Calculated properties

Crystal & Space group & Case & Functional & Remark & Result \\
\hline
gallium(III) nitride & - & N–As defect pair (N(i)–As(N)), N↑ − N↓ equivalent to 1 μB at q = +2 and 0 μB at q = +1 & DD-r2SCAN + one-dimensional multiphonon theory with HSE06 coupling & it has rearranged away from the named sites; one charge is never the lowest (negative U); the pair isn't bound at some charges; other routes probably dominate; depends on where the coupling is taken; such values missed their lab check badly, and real capture can be far faster & direct multiphonon capture cross-section at 300 K (electron capture at charge +2) 7.8e-23 cm² \\
monoclinic hafnium dioxide & P21/c, monoclinic & Ta–N defect pair (Ta(Hf)–N(O)), O site surrounded by 4 Hf atoms averaging 2.20 Å away, m_tot(q = 0) = 0 μB, m_tot(q = -1) = 1 μB & HSE06 + one-dimensional multiphonon theory & near or past the s-wave limit, so it only shows fast capture; such values missed their lab check badly, and real capture can be far faster & direct multiphonon capture cross-section at 300 K (electron capture at charge 0) 5.2e-14 cm²; direct multiphonon capture cross-section at 150 K (electron capture at charge 0) 8e-14 cm²; direct multiphonon capture cross-section at 450 K (electron capture at charge 0) 3.8e-14 cm²; direct multiphonon capture coefficient at 300 K (electron capture at charge 0) 4.8e-07 cm³/s; activation energy of the capture cross-section near 300 K (electron capture at charge 0) -0.02 eV \\
4H-carborundum & P63mc, hexagonal & H–Mg defect pair (H(i)–Mg(Si)), Si_k site, net magnetic moment 1 μB when the charge is 0 and 0 μB when it is -1 & r2SCAN + one-dimensional multiphonon theory with HSE06 coupling & near or past the s-wave limit, so it only shows fast capture; such values missed their lab check badly, and real capture can be far faster & direct multiphonon capture cross-section at 300 K (hole capture at charge -1) 6.8e-14 cm² \\
indium gallium zinc oxide & P2/m, monoclinic & O–Al defect pair (O(i)–Al(Ga)), cation-ordered structure, total magnetic moment 1 μB for q = -1 and 0 μB for q = -2, metastable configuration at q = -2 & HSE06 + one-dimensional multiphonon theory & one charge is never the lowest (negative U); the pair isn't bound at some charges; one vibration describes it poorly; from an extrapolated curve; other routes probably dominate; such values missed their lab check badly, and real capture can be far faster & direct multiphonon capture cross-section at 300 K (hole capture at charge -2) 3.4e-18 cm²; direct multiphonon capture cross-section at 150 K (hole capture at charge -2) 1.9e-18 cm²; direct multiphonon capture cross-section at 450 K (hole capture at charge -2) 1e-17 cm²; direct multiphonon capture coefficient at 300 K (hole capture at charge -2) 2.8e-11 cm³/s; activation energy of the capture cross-section near 300 K (hole capture at charge -2) 0.05 eV \\